Formula & Functional & Remark & E_f (vs. CH4(g), H2(g)) [eV] \\
\hline
CCHCHCC adsorbed on Mo/N-terminated β-Mo2N(001) & rev-vdW-DF2 & this method missed its lab check & 5.24 \\